Computed values

1. Sr2Rh12P7 (P-3): r2SCAN electrons per atom (filled shells, Rh 4d) 8.2, band centre from the Fermi level (filled shells, Rh 4d) -3.17 eV, electrons per atom (filled shells, P 3p) 3.5, band centre from the Fermi level (filled shells, P 3p) -5.37 eV